DFT results

Q: What does r2SCAN+U give for Cu7Mn11O24 (#1)?
A: The average volume per atom is 10.4 Å3/atom.